Calculated properties

Task: estimate the PBEsol on r2SCAN+rVV10 geometries result for a free-standing (001) film of 8 cation layers cut from polar orthorhombic (Pca21) Hf0.5Zr0.5O2 (polar axis c, Hf and Zr in alternate planes, with 2 × (O replaced by 2 F) on each face per 26 Å² cell, faces named by its polarization as cut) (remark: not checked against measurements).
Answer: polymorph energy of the bulk from which the slab was cut, measured from the monoclinic (P21/c) bulk 55.8 meV per cation

Task: estimate the HSE06 on r2SCAN+rVV10 geometries result for a freestanding HfO2 membrane with (110) faces and 4 cation layers, derived from the tetragonal P42/nmc polymorph (indexing cell: 3.6 × 3.6 × 5.2 Å, in-plane lattice: relaxed, reference area: as cut, surfaces: bare, symmetry: fixed) (remark: not checked against measurements).
Answer: polymorph energy of the bulk from which the slab was cut, measured from the monoclinic (P21/c) bulk 154.7 meV per cation